Simulation summary

According to r2SCAN, orthorhombic Y2Co2ZnSi3 (Amm2) has a G-modulus of 90 GPa and a Young's modulus of 219 GPa.